{"compound": "3C-SiC", "space_group": "F-43m", "system": "Zn on Si's site, net spin 1 μB at charge -1 and 0 μB at charge -2", "method": "HISS", "remark": "such barriers missed their lab check, and real ones can be far lower", "classical capture barrier from the configuration-coordinate curves (electron capture at charge -1) [eV]": 0.15, "Marcus capture barrier (electron capture at charge -1) [eV]": 0.22, "Marcus capture barrier (hole capture at charge -2) [eV]": 0.65}
{"compound": "splitting of chemisorbed MoOI into adsorbed MoI and an oxygen adatom on Si-terminated Mo₅Si₃(110)", "method": "optB88-vdW//rev-vdW-DF2", "remark": "the same calculation in rev-vdW-DF2 missed its lab check", "activation barrier from the adsorbed reactant [eV]": 0.50}
{"compound": "interstitial O near the interface of SiO2 on the polar faces of 4H-SiC (model 3)", "system": "0.3 Å into the 4H-SiC from interface 1, the Si face, (0001), of 4H-SiC against SiO2, bonded to 2 Si at charge 0, bonded to 2 Si at charge -2", "method": "HSE", "remark": "one site in one model; its depth differs with its charge", "net spin moment (charge state -1) [μB]": 1, "length of the O atom's shortest bond, to Si (charge state -1) [Å]": 1.571, "intrinsic atomic orbital (IAO) charge of the O atom (charge state -1) [e]": -0.91, "largest Hirshfeld spin of one atom, on O (charge state -1) [μB]": 0.85}
{"compound": "initially clean Al(111) surface with O at a coverage of 7.3 × 10¹⁴ cm⁻²", "system": "recoil ejection of AlO from the surface, whole AlO group kicked away from the surface along its normal, ligands shared with neighbours included, 8 Al-Al, 1 Al-O and 2 O-Al surface bonds, Al 0.70 Å below the topmost atom, 0.83 nm² slab cell at 0 K", "method": "r2SCAN molecular dynamics", "remark": "this method missed its lab check on differences between elements' cohesive energies; a weaker kick sends it skimming sideways, and might free it in the end; the threshold for a recoil of one of its atoms alone could be quite different", "threshold recoil energy (at which the Al leaves as Al2O) [eV]": 11.4}